[DFT-PBEsol] (210) Ti3Cu surface (space group Pm-3n, no. 223): surface formation energy = 2.29 J/m^2
[DFT-HSE06] TaOI3 (space group C2/m, no. 12): theoretical bandgap = 1.77 eV
[DFT-HSE06] LiSi3As3 (space group Pnma, no. 62): theoretical bandgap = 2.04 eV
[r2SCAN+U] SrLaNbVO6 (space group Pc): theoretical density = 6.05 g/cm³, decomposition energy (negative if stable) = -17 meV per atom